DFT results

With r²SCAN, we obtain for a (114) slab of Bi$_2$ZnSr [I4/mmm] a vacuum work function of 3.56 eV.

Calculations on AlGeO2 [R-3m] with anisotropic Eliashberg theory in r²SCAN yield a T$_c$ (anisotropic Eliashberg, r2SCAN, any SOC correction included) of 4.0 K.

With r²SCAN, we obtain for Ag3FeV2O8 [C2/c] (remark: without scattering by spins) a r2SCAN phonon thermal conductivity in the a direction at room temperature from Boltzmann transport theory of 1.06 W m-1 K-1, a lattice thermal conductivity along the b axis at room temperature (BTE, r2SCAN) of 0.92 W m-1 K-1, a c-axis lattice thermal conductivity at room temperature from the Boltzmann transport equation with r2SCAN of 0.75 W m-1 K-1, an average LTC at room temperature excluding isotope scattering, from r2SCAN Boltzmann transport calculations of 0.91 W m-1 K-1 and a max. principal κ$_L$ (300 K, BTE, r2SCAN) of 1.07 W m-1 K-1.

With r²SCAN, we obtain for CuPtO2 [Pmna] a formation enthalpy of -0.67 eV per atom.

With HSE06, we obtain for Zn$_2$GaPN$_4$ [I$\bar{4}$, no. 82] a κ$_{ph}$(300 K) along a from HSE06 Boltzmann transport calculations of 43.07 W m-1 K-1, a BTE-calculated LTC along the b axis at room temperature using HSE06 of 43.07 W m-1 K-1, a lattice thermal cond. κ$_{latt}$ ∥ c (T = 300 K, HSE06, Boltzmann eq.) of 43.92 W m-1 K-1, a Λ at κ$_{cum}$/κ$_L$ = 0.5 (HSE06 phonon BTE, 300 K) of 293.3 nm, a mean phonon thermal conductivity κ$_{ph}$ at room temperature for isotopically pure material (Boltzmann transport, HSE06) of 46.28 W m-1 K-1 and a relative weight of the four-phonon channel in the scattering of phonons that carry heat, from HSE06-based Boltzmann transport at room temperature of 3.4 %.

With r²SCAN+rVV10, we obtain for AgPd$_3$S$_4$ [P4$_2$/m, no. 84] a formation enthalpy of -0.36 eV per atom.

Calculations on black phosphorus (P) [Cmce, no. 64] with r²SCAN yield a shear modulus μ of 18 GPa and a Young's modulus of elasticity of 44 GPa. In experiments on it, the Young's modulus is 46 GPa (black phosphorus, suspended few-layer flakes 4-30 nm thick, in high vacuum, AFM nanoindentation). In experiments on P (white, I-43m), the shear modulus is 1.77 GPa.

Calculations on RhAsS [P2$_1$3, no. 198] with r²SCAN yield a ρ$_{calc}$ of 7.11 g cm⁻³, a formation energy with respect to competing phases of 7 meV atom⁻¹ and a cohesive energy of 4.48 eV per atom. Measurements on RhAsS (pyrite type, Pa-3) find a density of 7.22 g/cm³ (298 K, X-ray density).

With r²SCAN, we obtain for Sc$_4$Te$_3$ [I$\bar{4}$3d, no. 220] a formation enthalpy of -1.07 eV per atom.

Calculations on zinc-blende GaAs [F$\bar{4}$3m, no. 216] with r²SCAN yield a shear modulus μ of 48 GPa and a Young's modulus of elasticity of 117 GPa. When it is measured, the shear modulus is 46.6 GPa and the Young's modulus is 118 GPa.

Calculations on KNb$_6$Se$_8$ [P$\bar{3}$, no. 147] with r²SCAN+rVV10 yield a ρ$_{calc}$ of 6.61 g cm⁻³, a formation energy with respect to competing phases of -8 meV atom⁻¹, a cohesive energy of 5.31 eV per atom and a DOS at E$_F$ of 0.15 per eV per atom.

Calculations on Li$_2$MgGeTe$_4$ [I$\bar{4}$, no. 82] with HSE06 yield a calculated smallest direct gap of 2.15 eV and a calculated band gap in the presence of spin-orbit coupling of 1.65 eV.

Calculations on Mo3Fe3C [Fd-3m] with r²SCAN yield a ρ$_{calc}$ of 8.87 g cm⁻³, a formation energy with respect to competing phases of 59 meV atom⁻¹, a cohesive energy of 5.50 eV per atom and a DOS at E$_F$ of 0.79 per eV per atom.

With DD-r²SCANH with spin-orbit coupling, we obtain for AgCuZnSiTe$_4$ [I$\bar{4}$, no. 82] a calculated band-gap energy of 0.76 eV.

Calculations on ErZnAsO [P4/nmm, no. 129] with r²SCAN (remark: 4f moments left out) yield a total magnetic moment per atom of 0.00 μB/atom.

With r²SCAN, we obtain for the (101) surface of BaAgIn2Sn [I4mm] a surface energy γ of 0.65 J/m^2.

With r²SCAN, we obtain for the (0001) surface of Sr$_4$Nb$_2$O$_9$ [P6$_3$/m, no. 176] a surface energy γ of 0.82 J/m^2.

Calculations on Ca$_3$Al$_2$O$_6$ [R$\bar{3}$, no. 148] with HSE06 yield a calculated smallest direct gap of 5.23 eV.

Calculations on Rb$_2$LiTbCl$_6$ [I4/m, no. 87] with r²SCAN yield a volume of 27.7 Å³ per atom.

With G0W0 from r²SCAN (with r²SCAN's spin-orbit coupling added), we obtain for AlSb [F-43m] a calculated direct bandgap E$_g$,dir (G0W0 with SOC) of 2.23 eV and a calculated difference between the direct and fundamental band gaps (G0W0+SOC) of 0.41 eV.

With r²SCAN, we obtain for the (01$\bar{1}$) surface of CdPbGeAsP [P1, no. 1] (remark: perhaps lowered by a distortion) a surface energy γ of 0.46 J/m^2.

With r²SCAN, we obtain for the (100) surface of LaIrGe$_2$ [Cmcm, no. 63] a surface energy γ of 1.37 J/m^2.

With r²SCAN+U, we obtain for In3CrO6 [Ia-3] a ρ$_{calc}$ of 6.66 g cm⁻³ and a formation energy with respect to competing phases of 31 meV atom⁻¹.

With r²SCAN, we obtain for the (100) surface of NaCl-type ScP a vacuum work function of 4.42 eV.

Calculations on Sc$_2$AsSe [C2/m, no. 12] with r²SCAN yield a shear modulus μ of 59 GPa and a Young's modulus of elasticity of 145 GPa.

Calculations on BaCaDy$_4$O$_8$ [Pmc2$_1$, no. 26] with PBE0 yield a low-frequency dielectric constant of 21.4.

Calculations on LiSm$_2$FeO$_6$ [P2$_1$/c, no. 14] with HSE06 (remark: 4f levels left out) yield a calculated band-gap energy of 2.84 eV.

Calculations on Mg4Ag3 [I4/mmm] with r²SCAN yield a 300 K resistivity of 8-nm-wide square nanowires from r2SCAN, corrected for spin-orbit interaction where applicable of 14.1 μΩ cm, a τ$_{Drude}$ (300 K, r2SCAN, SOC-corrected where applicable) of 18.5 fs, a r2SCAN Ziman electron-phonon resistivity at 77 K, SOC-corrected where applicable of 0.83 μΩ cm, an unscreened free-carrier plasma energy (r2SCAN meta-GGA, any SOC correction included) of 7.74 eV, a temperature coefficient of the phonon-limited resistivity at room temperature (r2SCAN, with any spin-orbit correction) of 0.355 % per K and a maximum-to-minimum directional resistivity ratio of 1.05.

Calculations on Sc$_2$ZrN$_3$ [Immm, no. 71] with PBEsol yield a calculated band-gap energy of 0.00 eV.

With AMSET without the carriers' screening of phonons (r²SCAN's bands fitted to HSE06's, with spin-orbit coupling), we obtain for In4S3 [Pnnm] a p-type carrier mobility at 600 K computed with AMSET of 21 cm²/(V s), a maximum p-type power factor at 600 K from AMSET of 5.0 μW/(cm K²), a Seebeck coefficient calculated with AMSET at 600 K and a hole concentration of 10¹⁹ cm⁻³ of 309 uV/K, a figure of merit zT at 600 K and optimal hole doping, using an assumed value of κ$_l$ of 0.26, an AMSET-calculated p-type mobility at 600 K along the axis with the second-highest mobility of 17 cm²/(V s) and a hole POP scattering rate at 600 K (undoped crystal) of 187.2 per ps.

With r²SCAN+rVV10, we obtain for Tm$_2$C$_2$Te [C2/c, no. 15] a bulk modulus B of 87 GPa.

With G0W0 from r²SCAN, we obtain for NdTa$_3$O$_9$ [P2$_1$/m, no. 11] (gap: G0W0) (remark: 4f levels left out) a calculated smallest direct gap from G₀W₀, neglecting the electron–hole interaction of 4.54 eV.